Calculated properties

r2SCAN predicts that tetragonal La₃Cu₄As₄O₂ (space group I4/mmm) has a bulk modulus B_0 of 88 GPa.

r2SCAN+rVV10 predicts that monoclinic AsS₂ (space group C2) has an electron effective mass m* of 1.20 m0.

r2SCAN gives monoclinic Ti₃C₂O (space group C2/m) an ε_1 at 633 nm of 0.17 and an imaginary part of the relative permittivity at 633 nm of 6.0.

r2SCAN gives tetragonal MgCu₄As₂ (space group P4₂/mnm) a density of states at the Fermi level of 0.16 per eV per atom.

r2SCAN gives EuIr4B4 (space group P42/n) a V_zz(Eu) of 11.9 ×10²¹ V/m², a Eu-site field-gradient asymmetry parameter of 0.01, an abs(C_Q) for Eu of 259 MHz, a highest pure quadrupole resonance frequency of europium of 77.8 MHz, a V_zz(B) of 1.39 ×10²¹ V/m² and a B-site field-gradient asymmetry parameter of 0.68.

r2SCAN+rVV10 predicts that monoclinic KCeI₄ (space group C2/m) has a ΔE to next VB (same spin) of 1.11 eV.

r2SCAN+rVV10 predicts that monoclinic K₃AcPu₂Te₆ (space group C2/m) has an avg. Bader charge (K) of 0.80 e, an avg. Bader charge (Ac) of 1.91 e, an avg. Bader charge (Pu) of 1.64 e and an avg. Bader charge (Te) of -1.26 e.

r2SCAN predicts that cubic Cu₃Ga (space group Pm-3m) has a λ at the reflectance dip of 600 nm and a reflectivity at the dip of 64 %.

r2SCAN+U gives rhombohedral ScIn₂VO₆ (space group R3) a G-modulus of 54.8 GPa, a modulus of elasticity in tension of 150 GPa, a Poisson's ratio σ of 0.37, a crystallographic density D_x of 5.93 g/cc, a modulus of hydrostatic compression of 185 GPa and a universal anisotropy factor A_U of 1.4.

r2SCAN predicts that rhombohedral Cr₂CAs (space group R-3m) has a λ at the reflectance dip of 400 nm and a reflectivity at the dip of 46 %.

r2SCAN gives CeCo4B4-type YRh₄B₄ a L* value of 77, a colour parameter a* of 3, a b* (CIELAB color) of -2 and a C*_ab of 3.

r2SCAN predicts that monoclinic Ti₄SnBi (space group C2/m) has a Ti-projected spin moment magnitude from a calculation with spin-orbit coupling of 0.29 μ_B and a net spin magnetic moment including spin–orbit interaction of 1.35 μB per formula unit.

r2SCAN + SOC predicts that rhombohedral YScSe₃ (space group R3c) has a SOC-corrected r2SCAN band gap of 1.76 eV.

r2SCAN gives LaCoGa2 (space group Cmcm) an avg. Bader charge (La) of 1.30 e, an avg. Bader charge (Co) of -0.71 e and an avg. Bader charge (Ga) of -0.30 e.

r2SCAN predicts that cubic NbCoRuGa (space group F-43m) has an unscreened plasma energy of the conduction electrons of 2.77 eV, a lowest plasmon frequency of 16.03 eV, an opaque-surface solar absorptance α_sol of 48 %, a daylight transmittance of a 10 nm film of 18 % and an average imaginary part of the interband relative permittivity (800–2500 nm) of 20.

r2SCAN predicts that MgNi6Ge6 (space group P6/mmm) has an energy width ΔE of the hyperbolic window of 0.00 eV and an average imaginary part of the interband relative permittivity (800–2500 nm) of 39.

r2SCAN gives tetragonal Sr₂Ir₄GaGe₃ (space group P-4m2) a Ge 4s orbital occupancy per atom of 1.5, an E_F-referenced center of mass of the occupied Ge 4s partial DOS of -9.46 eV, a Ge 4p orbital occupancy per atom of 2.9 and an E_F-referenced center of mass of the occupied Ge 4p partial DOS of -4.01 eV.

r2SCAN gives triclinic Cs₄U₃Mo₃O₂₀ (space group P1) a Cs 5p orbital occupancy per atom of 5.9, a barycentre of the filled part of the Cs 5p band referenced to the valence band edge E_v of -6.28 eV, a U 6d orbital occupancy per atom of 1.7, a barycentre of the filled part of the U 6d band referenced to the valence band edge E_v of -3.28 eV, a U 5f orbital occupancy per atom of 2.6 and a barycentre of the filled part of the U 5f band referenced to the valence band edge E_v of -1.76 eV.

r2SCAN gives TiFe4In (space group F-43m) a magnetization of 1.08 T and a degree of spin polarisation at the Fermi energy of -21 %.

r2SCAN predicts that hexagonal ErCuSi (space group P6₃/mmc) has a first-neighbor distance r(Cu–Si) of 2.36 Å and a first-neighbor distance r(Er–Cu) of 3.00 Å.

r2SCAN gives orthorhombic PdPtAuIn (space group Pmmm) a bulk modulus B_0 of 173 GPa.

r2SCAN+rVV10 shifted to the HSE06 gap predicts that orthorhombic K₂MnTe₂ (space group Ibam) has a refractive index n along [100] at λ = 589 nm of 2.23, an index of refraction for b-polarized light (589 nm) of 2.24 and a refractive index along the c axis at 589 nm of 2.37.

r2SCAN gives tetragonal Gd₂OsIrP₂O₂ (space group P-4m2) an Ir 5d orbital occupancy per atom of 7.8, an E_F-referenced center of mass of the occupied Ir 5d partial DOS of -4.10 eV, a P 3p orbital occupancy per atom of 3.4, an E_F-referenced center of mass of the occupied P 3p partial DOS of -5.23 eV, an O 2p orbital occupancy per atom of 4.8 and an E_F-referenced center of mass of the occupied O 2p partial DOS of -4.64 eV.

r2SCAN+U predicts that monoclinic K₃BaCe₂O₆ (space group C2/m) has a net spin moment of 0.08 μB per atom.